First-principles data

an O vacancy in amorphous Ga-Zn oxide (Ga:Zn = 5:1), 174-atom sample no. 2, Fermi level at the conduction band minimum, against ½O2
functional: hybrid DFT (HSE06)
remark: a learned potential made the glass; not checked against measurements
E<sub>form</sub>,min + E<sub>mig</sub> (long-range), charge +2: 5.24 eV

4H-SiC (space group P63mc), interstitial Ni, 4H polytype, charge +1, spin 1/2, about Cs symmetry, nucleus: Si with 4 C at 1.85 to 2.00 Å and 1 Ni at 2.26 Å, 2.26 Å from the atom with the most spin
functional: PBEsol on HSE06 geometries
remark: the isotropic part lacks core polarization
isotropic ²⁹Si hyperfine parameter A<sub>iso</sub>: 0.47 MHz
anisotropic part b of the silicon-29 hyperfine interaction (where A∥ = a + 2b): -4.71 MHz

monoclinic HfO2 (space group P21/c), W on Hf's site, net spin 1 μB at charge +1 and 2 μB at charge 0
functional: DFT (r2SCAN)
remark: the host also self-traps holes; such barriers missed their lab check, and real ones can be far lower
Marcus-theory energy barrier to hole capture, initial charge 0: 1.00 eV

gas-phase dissociative ionization e⁻ + SnMe3(NSi2H6) → SnMe3 + NSi2H6⁺ (rearranged) + 2 e⁻
functional: PBE0-D3(BJ)//ωB97X-D3(BJ)
remark: not checked against measurements
thermodynamic threshold energy at 0 K: 9.50 eV

cubic PtAl (space group #198), isolated [110] nanowire with a diameter of 0.8 nm, made, 24 atoms per repeat, as Al12Pt12
functional: DFT (r2SCAN)
average bond length change upon relaxation from the ideal cut: -1.5 %
maximum transverse internuclear separation d<sub>max</sub> in the wire: 6.8 Å

NH<sub>2</sub>/H-terminated AlN(10-10) (one NH<sub>2</sub> per surface Al, one H per surface N), reaction N-AlEt2* + H → N-AlEt(CH2CH2)* + H2 (hydrogen abstraction by a radical; following N-H* + AlEt3 → N-AlEt2* + C2H6; the grafted Al is bonded to one N and one NH2 of the surface), 0.93 nm² cell
functional: r2SCAN+rVV10
remark: not checked against measurements
net energy change from isolated reactants to isolated products: -0.52 eV
reaction energy from isolated reactants to adsorbed products (before desorption): -0.59 eV
volatile by-product desorption energy: 0.07 eV

diamond cubic Si (space group Fd-3m), Pt on Si's site next to interstitial H, charge +1, Cs symmetry, local vibrational mode: the highest of 2, mainly a stretch of Pt-H
functional: DFT (r2SCAN)
remark: the structure may be metastable in r2SCAN; may depend on the cell's size and k-points
harmonic wavenumber ν̃: 1769 cm⁻¹
ω<sub>harm</sub> (defect H → D): 1255 cm⁻¹

single gallium adatom on suspended monolayer GaS without defects, where it lands, in a periodic sheet of 64 atoms
functional: r2SCAN+rVV10
E<sub>HOMO</sub> − E<sub>vac</sub> (atom side): -3.89 eV
LUMO energy relative to the vacuum level on the atom's side: -3.51 eV

Si<sub>4</sub>O<sub>5</sub>N<sub>2</sub>/Si(001), Si dangling bond (backed by three Si, a centre of the Pb family) near the interface, 0.9 Å into the Si from interface 1, total charge -1, reaction: Si-H + H in a bond of the channel → bare Si + H2
functional: hybrid DFT (HSE06)
remark: one path at one site in one model; the bonds that change differ from those named; this method missed its lab check
forward reaction barrier: 0.73 eV
E<sub>TS</sub> − E<sub>FS</sub>: 0.28 eV
reaction energy, ΔE: 0.45 eV

HCOOH* → HCOO* + H* on Ru(10-15)
functional: rev-vdW-DF2
transition-state O–H bond length for the bond being broken: 1.39 Å
magnitude of the imaginary vibrational wavenumber at the saddle point, slab kept rigid: 1088 cm⁻¹
q<sub>Bader</sub>(ads) at the TS: -0.40 e
ΔZPE‡ (forward): -0.21 eV

clean TiN(100), surface Ti atom (bonded to 5 N, and to N of the adsorbate; 0.2 Å above the adsorbate-free surface's top heavy atom) beside intact adsorbed NO, coverage 0.86 per nm²
functional: PBEsol ΔSCF on r2SCAN+rVV10 geometries
remark: its lab check passed, but had no case like this
Ti 2p3/2 BE shift from the substrate signal: -0.17 eV

5-layer stack of GaS in AbbA BccB CaaC AbbA BccB stacking, sites lettered from the bottom, anions in capitals
functional: optB86b-vdW
remark: not checked against measurements
separation of the closest atomic planes of layers 1 and 2 (numbered bottom to top): 3.125 Å
separation of the closest atomic planes of layers 2 and 3 (numbered bottom to top): 3.120 Å
separation of the closest atomic planes of layers 3 and 4 (numbered bottom to top): 3.120 Å
separation of the closest atomic planes of layers 4 and 5 (numbered bottom to top): 3.126 Å

the gas-phase dissociative electron attachment e⁻ + TiMeCl2 → TiMeCl⁻ + Cl
functional: r2SCAN-D4//ωB97X-D3(BJ)
remark: not checked against measurements; a ground state's spin is unsure
thermodynamic threshold energy at 0 K: 4.16 eV

CHNH<sub>2</sub>/IrSi(011), Si-terminated, axes b < a < c
functional: r2SCAN+rVV10//rev-vdW-DF2
remark: the same calculation in rev-vdW-DF2 missed its lab check
formation energy taking CH<sub>4</sub>(g), NH<sub>3</sub>(g) and H<sub>2</sub>(g) as reference states: 0.81 eV

reaction CF<sub>3</sub>CH<sub>2</sub>OH(g) + e⁻ → CF<sub>3</sub>CH<sub>2</sub>⁻(g) + OH(g), parent molecule: 2,2,2-trifluoroethanol
functional: ωB97M-V//ωB97X-D3(BJ)
remark: not checked against measurements
thermodynamic threshold energy at 0 K: 2.55 eV

cubic tungsten (W) (space group #229), migration of a substitutional Nb impurity atom into a neighboring V_W, 2.74 Å jump with fractional vector 0.5, 0.5, 0.5
functional: r2SCAN + a wind-force scattering model
remark: this method missed its lab check; the calculated sign isn't robust; its sign is often wrong in transition metals
electron-wind coefficient K = Z*<sub>wind</sub> ρ for current along the jump (negative for a push along the electron flow): 27 uOhm cm